According to transition-state theory on PBEsol with r2SCAN+rVV10's prefactor, a single W adatom on one layer of pseudomorphic Mo on Ta(110) (remark: not checked against measurements; the added element's arrangement is assumed; the prefactor is assumed, and may be tenfold off) has an exchange rate per path with a surface atom at 25 °C of 1.2e-06 s⁻¹, an exchange rate per path with a surface atom at 100 °C of 0.0047 s⁻¹, an exchange rate per path with a surface atom at 250 °C of 57 s⁻¹ and an exchange rate per path with a surface atom at 400 °C of 10000 s⁻¹.
At the r2SCAN level, the N–N complex ($\mathrm{N_{O}}$–$\mathrm{N_{O}}$) in α-quartz SiO$_2$ [P3$_2$21, no. 154] (ground-state configuration in each charge state) (remark: depends on the cell's size; not checked against measurements) shows a relaxation volume ΔV$_{rel}$ of the +1 charge state, Fermi energy at the valence band edge of -25.4 Å^3 and a relaxation volume in charge state +1 with the Fermi level at the conduction band minimum of -10.5 Å^3.
At the r2SCAN+rVV10 level, an O vacancy near the interface of GeO2 on Ge(001) (2.1 Å into the amorphous GeO2 from interface 1, total charge 0, reaction: Ge-Ge + H2O → Ge-OH + H-Ge) (remark: one path at one site in one model; not checked against measurements) shows an initial-state energy, E$_{IS}$, with the lone neutral site and H$_2$O in the gas phase as the energy zero of -0.28 eV and an E$_{FS}$ relative to neutral site + H$_2$O(g) of 0.52 eV.
According to r2SCAN, an In atom (bonded to 5 O; 3.00 Å from the defect) at an O vacancy (charge +2; the missing O was bonded to 1 In, 1 Ga and 1 Zn; nearest metals Zn at 2.3 Å, In at 2.4 Å, Ga at 2.6 Å, In at 3.0 Å and In at 3.2 Å) in a-InGaZnO (In:Ga:Zn = 2:3:1) (remark: not checked against measurements; a learned potential made the glass; includes a lasting rearrangement of the glass; without the cell's charged background, about 0.2 eV higher per unit of positive charge; with the core hole its sign may differ) has an initial-state In 1s core-level binding energy shift relative to the In average in the defect-free film of 0.16 eV and an In 1s binding energy shift without final-state effects, relative to the same atom in the absence of the defect of 0.01 eV.
At the r2SCAN ΔSCF on r2SCAN+rVV10 geometries level, a Cl atom (bonded to Si, and to Hf of the surface) of intact adsorbed SiMe3Cl on fluorinated monoclinic HfO$_2$(001) surface with 7.6 bridging F atoms per nm² (areal coverage of 0.95 per square nanometer) (remark: its lab check passed, but had no case like this; one of several forms of this termination; the surface is metastable, as it has a lower form; at best metastable, as a reacted form is lower) shows a Cl 2p3/2 binding energy (referenced to the vacuum level of the adsorbate-free surface, calibrated to one measured line) of 205.64 eV.
At the r2SCAN+rVV10 level, the etch step *ZrF2 + *O + HF(g) + H2O(g) → *ZrF2-F + *O-H + H2O(g) (HF splitting its H-F bond over ZrF2 and O, with H2O as the proton's relay) on fluorinated monoclinic ZrO2(001), with 7.5 bridging F per nm² (1.07 nm² surface cell) shows a theoretical HOMO–LUMO gap of the thin slab before the step, including surface states of 4.43 eV and a theoretical electronic band gap of the thin slab model at the end of the step, including surface states, with any evolved gas removed of 4.41 eV.
According to HSE06, interstitial Mn ($\mathrm{Mn_{i}}$) in HfZrO$_4$ [Cmmm, no. 65] has a shortest Mn–O bond length, q = -3 of 2.00 Å.
At the r2SCAN level, an H atom (neighbours Zn at 1.67 Å (which has 3 O), Zn at 1.70 Å (3 O); nearest O at 2.47 and 2.49 Å) at an O vacancy holding one H (charge 0; as H on metal; the missing O was bonded to 2 Ga and 2 Zn; nearest metals Zn at 1.7 Å, Zn at 2.0 Å, Ga at 2.2 Å, Ga at 2.4 Å and Zn at 3.4 Å) in amorphous InGaZnO$_4$ (a-InGaZnO$_4$) (remark: a learned potential made the glass; this form is never the stable one in HSE06) shows an integrated s spin density within the atom's PAW sphere of 0.003 electrons.